Crystal; Functional; Remark; ΔG_ads (harmonic approximation, 200 °C, 10 Pa) [eV]; ΔG_ads (harmonic approximation, 300 °C, 10 Pa) [eV]; ΔG_ads (harmonic approximation, 400 °C, 10 Pa) [eV]
CH3C(CH3)NH(ads) on Mo(110); optB88-vdW//rev-vdW-DF2; the same calculation in rev-vdW-DF2 missed its lab check on binding energies; -0.73; -0.44; -0.16